Calculated properties

formula; symmetry; functional; result
Na2MnSnS4; I-4; DFT-r2SCAN; volume per atom 25.4 A^3/atom
CaGe2Cl4; P-3m1; DFT-HSE06; theoretical smallest direct gap 1.19 eV